Simulation summary

We ran PET-OMat-S (machine-learned potential) on Ga2Ti2Fe in P4/mbm, No. 127 (under biaxial strain of +3% in the (001) plane) and found that its energy relative to the unstrained cell is 13.89 meV/atom and its mean in-plane stress, positive in tension is 4.783 GPa.
We ran PET-OMat-S (machine-learned potential) on Pt5Pd4Co4 in I4/m, No. 87 and found that its lowest optical phonon at the zone centre (negative if imaginary) is 74.00 cm⁻¹.